monoclinic C10H6O6 (C2/c), at 4.5 GPa | r2SCAN+D3(BJ) | m_e*: 2.08 m_0
orthorhombic Li2FeO4 (Cmcm) | mBJ (remark: not the ground state) | m_e*: 1.75 m_0
monoclinic C6H9N3Se2 (P2_1) | optB88-vdW | m_e*: 1.72 m_0
trigonal Cd2Pb2SSe3 (P3m1) | vdW-DF-C09 | m_e*: 0.28 m_0